Simulation summary

Calculations on the reaction SiCl2(g) → SiCl2* (addition to dangling bonds; the Si atom bridges the two sites) at two neighbouring top atoms (bare C and bare C) on 4H-SiC(000-1) with all other sites capped by H (0.98 nm² surface cell) with r2SCAN+rVV10 yield a smaller of the two new silicon–carbon bond lengths in the product structure of 1.93 Å and a product Si–C distance for the longer of the two bonds formed in the reaction of 1.93 Å.